Simulation summary

Hf₂Ti₂VN₅ (space group R-3m), neutral Hf-on-vanadium antisite defect (Hf_V), 40 atoms/cell by rVV10 => density of states within about 0.4 eV of the Fermi level 0.443 states/eV per atom
BaMg₂SbBi (space group Cm) by HSE06 => lattice constant a 8.358 Å, lattice constant b 4.831 Å, lattice constant c 8.221 Å, density 5.170 g/cm³, mean distance to the nearest neighbour 3.037 Å, mean distance from Sb to its 4 nearest neighbours 2.914 Å
NbRuCo (11-20) surface (space group P6₃/mmc), 8.4 Å thick by PBEsol => surface energy 2.74 J/m²
Fe₃Al₅ (space group P4/mmm) by SCAN+rVV10 (remark: doubtful: it includes the strain energy of another functional's geometry) => formation energy -0.35 eV per atom
Ni3AuInBi (space group P3m1) by AM05 => calculated band gap 0.00 eV
TbAg₂Si₂ (space group I4/mmm) by LDA+U => magnetic moment 1.21 μB per atom
La₂GaTe (space group Cmcm), Al-for-Ga substitution (Al_Ga), 1 out of 8 by HSE06 => density of states within about 0.4 eV of the Fermi level 0.556 states/eV per atom
Ti₃InN (space group R-3m), Se-for-N substitution (Se_N), 1 out of 7 by r2SCAN => lattice constant a 6.024 Å, lattice constant c 7.369 Å, mean distance from the doped site to its 6 nearest neighbours 2.432 Å, change in volume per atom 5.529 %
MgHgTe₂ (space group Pmn2₁), Cd-for-Hg substitution (Cd_Hg), 1 out of 8 by TM (remark: doubtful: it includes the strain energy of another functional's geometry) => substitution energy -0.55 eV
MgZn₂Al₂ (100) surface (space group I4/mmm), 7.7 Å thick by TM (remark: doubtful: it includes the strain energy of another functional's geometry) => surface energy 1.26 J/m²
Nb₂WMo₄ (space group R3m), Ta-for-Nb substitution (Ta_Nb) (site 1 of 2), 1 out of 8 by r2SCAN => density of states within about 0.4 eV of the Fermi level 0.478 states/eV per atom
Hf₃Se₄ (001) surface (space group C2/m), 11.8 Å thick by PBEsol => work function 4.74 eV
SrCa₃Ge₂ (space group Pmc2₁) by TM (remark: doubtful: it includes the strain energy of another functional's geometry) => formation energy -0.63 eV per atom
LaGa4Al (space group Cmcm), (110) surface, 12.9 Å film by HSE06 => work function 3.29 eV
TiPt₉Pd₂ (space group P4/mmm), neutral Ti-on-Pt antisite defect (Ti_Pt) (site 1 of 4), 24 atoms/cell by PBEsol+DMFT => largest lasting moment of a d shell in the paramagnet 0.196 μB, largest instantaneous moment of a d shell 1.586 μB
Pb₃Sn₂SeTe₄ (110) surface (space group I4/mmm), 12.6 Å thick by optB88-vdW => calculated smallest direct gap 0.710 eV